Computed values

Q: What does DFT (LDA) give for a neutral Cd vacancy (next to 4 Se) in Cd2Zn3SSe4 (space group R3m) (30-atom cell, from the pure elements) (remark: doubtful: it includes the strain energy of another functional's geometry)?
A: The ΔEf is 3.13 eV.

Q: What does DFT (r2SCAN) give for a neutral vacancy on the gold sublattice (V_{Au}) (next to 2 Ag, 3 Au and 7 Zn) in Au5Ag2Zn5 (space group C2/m) (36-atom cell, from the pure elements)?
A: The ΔEf is 0.84 eV.

Q: What does rVV10 give for a neutral sulfur-on-zirconium antisite defect (S_{Zr}) in Hf2Zr2NbS10 (space group P-3m1) (45-atom cell, from the pure elements)?
A: The ΔEf is 6.14 eV.

Q: What does DFT-PBEsol give for a neutral vacancy on the iron sublattice (V_{Fe}) in Fe2AlSi (space group Pm-3m) (32-atom cell, from the pure elements)?
A: The ΔEf is 1.60 eV.

Task: estimate the PET-MAD-S 1.6 (machine-learned potential) result for a neutral lithium-on-silver antisite defect (Li_{Ag}) (site 1 of 2) in LiAg3I4 (space group I-42m) (32-atom cell, from the pure elements).
Answer: ΔEf -2.20 eV

Task: estimate the DFT-PBEsol result for a neutral chromium-on-gallium antisite defect (Cr_{Ga}) in CrGaAl2 (space group I4/mmm) (32-atom cell, from the pure elements).
Answer: ΔEf 0.99 eV

Task: estimate the PET-OMat-S (machine-learned potential) result for a neutral vacancy on the chlorine sublattice (V_{Cl}) in TiClI2 (space group Ama2) (32-atom cell, from the pure elements) (remark: doubtful: it includes the strain energy of another functional's geometry).
Answer: ΔEf 2.84 eV

Q: What does MS0 give for a neutral vacancy on the arsenic sublattice (V_{As}) (site 4 of 4) in ordered Ga0.5Al0.5P0.25As0.75 (space group Cm) (32-atom cell, from the pure elements) (remark: doubtful: it includes the strain energy of another functional's geometry)?
A: The ΔEf is 4.26 eV.